DFT results

Measurements on Si (Fd-3m) find a surface energy of 1.81 J/m² (single crystal, (110) face, double cantilever beam). Si-II (110) (film 16.9 angstroms in thickness) was studied in GGA-PBEsol, where its surface energy per unit area equals 1.36 J m⁻².
ZrTa2Si6 (C222) was studied in GGA-PBE (remark: without LO-TO splitting), where its highest optical phonon frequency at Γ equals 392 cm-1.